DFT results

Within r²SCAN-D4//ωB97X-D3(BJ), the gas-phase oxidative addition Ir[MeNC(Me)NMe](CO)2 + SiH2Cl2 → Ir[MeNC(Me)NMe](SiH2Cl)Cl(CO)2 (Me-amd: N,N'-dimethylacetamidinate) (remark: the same calculation in ωB97M-V missed its lab check on activation energies) is found to have a 298 K activation enthalpy for the singlet channel measured from the separated-reactant asymptote of 57.8 kJ/mol.